Computed values

NiZn2Al6 (P-62m, No. 189)
functional: HSE
K0: 84 GPa

SrAlF6 (Fm-3m, No. 225), (001) biaxial strain, ε∥ = +3.6%, ε⊥ = 0
functional: PBEsol+D3(BJ)
theoretical band gap: 0.00 eV